Calculated properties

DFT (PBEsol) run on 3C-SiC, interstitial S (S(i)), in the most stable geometry along its diffusion pathway (remark: depends on the cell's size; not checked against measurements) finished: relaxation volume (charge 0) = 17.5 Å³
HSE06 on r²SCAN geometries run on amorphous mixed oxide of indium, gallium and zinc in the atomic proportions 1:3:2, Zn atom (bonded to 3 O; to 4 O without the defect; 3.22 Å from the defect) at interstitial H (charge -1; as a hydroxyl; nearest metals Ga at 2.5 Å, Zn at 2.5 Å, Zn at 2.6 Å, Ga at 2.7 Å and In at 2.9 Å) (remark: such values missed their lab check; a learned potential made the glass; metals trap two of the electrons, and in HSE06 such forms are almost never as stable as charge +1; includes a lasting rearrangement of the glass) finished: quadrupole coupling C_Q of ⁶⁷Zn = 28.2 MHz